DFT results

compound	symmetry	system	theory	remark	result
RbNaS(100)	P4/nmm	4.7 Å thin film	r²SCAN	-	surface energy 0.32 J/m2
Ba₃Pd₂Ge₄	-	film with its surfaces parallel to the (110) planes, ≈8-Å-thick layer with the outermost Pd substituted by Ni, indices in the ordered crystal's lattice basis	GGA-PBEsol	-	calculated band gap 0.00 eV
In4Sn	C2/m	Pb substituting for Sn, 1 in 6	vdW-DF3-opt1	-	density of states within about 0.4 eV of the Fermi level 0.480 states/eV per atom
CdNbVO₆	Amm2	-	SG4	-	elastic Debye temperature 239.9 K
Co₃PtAl₄	P4/mmm	germanium substitutional on aluminum (GeAl), 1 out of 16	r²SCAN	-	density of states within about 0.4 eV of the Fermi level 0.447 states/eV per atom
InAu₇Ge₂	I4/mmm	-	rev-vdW-DF2	-	density of states within about 0.4 eV of the Fermi level 0.345 states/eV per atom
Cu₂CdSnTe₄	I-42m	tantalum substitutional on cadmium (TaCd), 1 out of 4	TM	doubtful: it includes the strain energy of another functional's geometry	substitution energy 1.98 eV
Ti₂Pt₂Pd(100)	P4/mbm	3.6 Å thin film	GGA-PBEsol	-	surface energy 2.02 J/m2